RbAu2PSe4 [I222], (001) biaxial strain, ε∥ = +2.25%, ε⊥ = 0 by GGA-PBEsol => directional harmonic mean hole mass ⟨1/mh*⟩⁻¹ 0.546 mₑ, E_strain 4.743 meV atom⁻¹, ⟨σ∥⟩ (tension positive) 1.143 GPa
Pb3GeSe4 [I4/mmm] by LAK => directional harmonic mean hole mass ⟨1/mh*⟩⁻¹ 0.168 mₑ
IrAsTe [Pca21] by GGA-PBEsol => directional harmonic mean hole mass ⟨1/mh*⟩⁻¹ 0.333 mₑ, modulus of rigidity (Hill average) 96.65 GPa, Young's modulus (Voigt–Reuss–Hill average) 240.7 GPa, 50th-percentile optical transition energy 3.343 eV, ν_VRH 0.245
C8H5ClN4 [P-1] by vdW-DF3-opt2 => directional harmonic mean hole mass ⟨1/mh*⟩⁻¹ 1.931 mₑ
CaLa2SnO6 [R-3] by WC => directional harmonic mean hole mass ⟨1/mh*⟩⁻¹ 1.380 mₑ
Sc3O4Br [P4/mmm] by WC (remark: doubtful) => directional harmonic mean hole mass ⟨1/mh*⟩⁻¹ 0.949 mₑ
Ga4Al4Te3SeS4 [P3m1] by rev-vdW-DF2 (remark: doubtful) => directional harmonic mean hole mass ⟨1/mh*⟩⁻¹ 0.267 mₑ
Mg2La3LuO8 [Amm2] by MGGAC (remark: doubtful) => directional harmonic mean hole mass ⟨1/mh*⟩⁻¹ 2.021 mₑ
Ba2VInAl2S8 [P-42m] by GGA-PBEsol (remark: doubtful: the gap is so narrow that the bands may be inverted) => directional harmonic mean hole mass ⟨1/mh*⟩⁻¹ 0.915 mₑ
cadmoselite (cadmium(II) selenide), sheared by +2.25% between the [0001] and [11-20] axes by r²SCAN => directional harmonic mean hole mass ⟨1/mh*⟩⁻¹ 0.269 mₑ, E_strain 0.587 meV atom⁻¹, shear stress σs 0.289 GPa [measured: unstrained CdSe (P63mc): hole mass 0.6 m_e (density-of-states)]
CuBiO2 [P21/m] by EV93 => directional harmonic mean hole mass ⟨1/mh*⟩⁻¹ 1.431 mₑ
C7H8Te [P21] by r²SCAN+rVV10 => directional harmonic mean hole mass ⟨1/mh*⟩⁻¹ 2.342 mₑ
Au2CdSiSe4 [I-42m] by TASK => directional harmonic mean hole mass ⟨1/mh*⟩⁻¹ 0.156 mₑ
rhombohedral aluminium carbide, sheared by +3.38% between the [0001] and [11-20] axes by SOGGA => directional harmonic mean hole mass ⟨1/mh*⟩⁻¹ 0.717 mₑ, E_strain 4.220 meV atom⁻¹, shear stress σs 3.489 GPa
Sc2Ge2S7 [C2/m] by r²SCAN => directional harmonic mean hole mass ⟨1/mh*⟩⁻¹ 0.624 mₑ
InAl4BN6 [Cm] by GGA-PBEsol (remark: doubtful) => directional harmonic mean hole mass ⟨1/mh*⟩⁻¹ 0.727 mₑ
C22H18O2 [P-1], at 3 GPa by LDA (remark: doubtful) => directional harmonic mean hole mass ⟨1/mh*⟩⁻¹ 3.127 mₑ
CrGe2 [P6222] by optB88-vdW+SOC (remark: doubtful: the gap is so narrow that the bands may be inverted) => directional harmonic mean hole mass ⟨1/mh*⟩⁻¹ 1.192 mₑ
CoMn2TiO6 [R3] by r²SCAN (remark: doubtful) => directional harmonic mean hole mass ⟨1/mh*⟩⁻¹ 2.570 mₑ
BaRhO6I [P312], P = 15 GPa by r²SCAN+rVV10 (remark: doubtful) => directional harmonic mean hole mass ⟨1/mh*⟩⁻¹ 3.600 mₑ
cadmium metaborate [I4/m] by LDA => directional harmonic mean hole mass ⟨1/mh*⟩⁻¹ 1.408 mₑ
HgZn6Te7 [R3m] by mTASK => directional harmonic mean hole mass ⟨1/mh*⟩⁻¹ 0.324 mₑ
Cu2HgSc2S5 [Cm] by GGA-PBEsol (remark: doubtful) => directional harmonic mean hole mass ⟨1/mh*⟩⁻¹ 1.482 mₑ
Rb2SrSn2Te4 [C2/m] by GGA-PBEsol (remark: doubtful) => directional harmonic mean hole mass ⟨1/mh*⟩⁻¹ 0.598 mₑ